Simulation summary

FeNi2Cu (Pmmm) | r2SCAN meta-GGA | interband part of Im ε(ω) at a photon energy of 3 eV: 13 | interband part of Im ε(ω) at a photon energy of 5 eV: 5.4
tetragonal Pd4RuY5 (P4/mmm) | r2SCAN meta-GGA | interband part of Im ε(ω) at a photon energy of 0.5 eV: 51 | interband part of Im ε(ω) at a photon energy of 0.75 eV: 26 | interband part of Im ε(ω) at a photon energy of 1 eV: 26 | interband part of Im ε(ω) at a photon energy of 1.25 eV: 24 | interband part of Im ε(ω) at a photon energy of 1.5 eV: 17 | interband part of Im ε(ω) at a photon energy of 2 eV: 9.9
tetragonal NbScGe (P4/nmm) | r2SCAN meta-GGA | interband part of Im ε(ω) at a photon energy of 0.5 eV: 28 | interband part of Im ε(ω) at a photon energy of 0.75 eV: 19 | interband part of Im ε(ω) at a photon energy of 1 eV: 17 | interband part of Im ε(ω) at a photon energy of 1.25 eV: 21 | interband part of Im ε(ω) at a photon energy of 1.5 eV: 24 | interband part of Im ε(ω) at a photon energy of 2 eV: 20
tetragonal Ni9CeSi2 (I41/amd) | r2SCAN meta-GGA | interband part of Im ε(ω) at a photon energy of 3 eV: 11 | interband part of Im ε(ω) at a photon energy of 5 eV: 5.9
orthorhombic Ir3Y4Ge (Pmm2) | r2SCAN meta-GGA | interband part of Im ε(ω) at a photon energy of 3 eV: 12 | interband part of Im ε(ω) at a photon energy of 5 eV: 7.2
tetragonal RhCoLa2N (P4/mmm) | r2SCAN meta-GGA | interband part of Im ε(ω) at a photon energy of 0.5 eV: 29 | interband part of Im ε(ω) at a photon energy of 0.75 eV: 45 | interband part of Im ε(ω) at a photon energy of 1 eV: 30 | interband part of Im ε(ω) at a photon energy of 1.25 eV: 25 | interband part of Im ε(ω) at a photon energy of 1.5 eV: 24 | interband part of Im ε(ω) at a photon energy of 2 eV: 21
monoclinic Zn3IrLa3 (C2/m) | r2SCAN meta-GGA | interband part of Im ε(ω) at a photon energy of 0.5 eV: 82 | interband part of Im ε(ω) at a photon energy of 0.75 eV: 55 | interband part of Im ε(ω) at a photon energy of 1 eV: 38 | interband part of Im ε(ω) at a photon energy of 1.25 eV: 29 | interband part of Im ε(ω) at a photon energy of 1.5 eV: 23 | interband part of Im ε(ω) at a photon energy of 2 eV: 18
tetragonal W2TiB2 (P4/mbm) | r2SCAN meta-GGA | interband part of Im ε(ω) at a photon energy of 0.5 eV: 51 | interband part of Im ε(ω) at a photon energy of 0.75 eV: 52 | interband part of Im ε(ω) at a photon energy of 1 eV: 45 | interband part of Im ε(ω) at a photon energy of 1.25 eV: 38 | interband part of Im ε(ω) at a photon energy of 1.5 eV: 31 | interband part of Im ε(ω) at a photon energy of 2 eV: 28